DFT results

Q: What does r²SCAN with the coupling to phonons give for Hf1 N3 Ti2 (space group No. 71)?
A: The electronic heat capacity coefficient γel (r2SCAN functional) is 10.12 mJ/(mol K²).

Q: What does r²SCAN, intrinsic part, bands filled at 300 K give for Sc3In2Te6 (space group C2/m)?
A: The unconventional spin Hall conductivity (r²SCAN, spin polarisation along the spin flow) is 16 ħ/e S/cm and the spin-Hall conductivity (SHC) at the r²SCAN level is 32 ħ/e S/cm.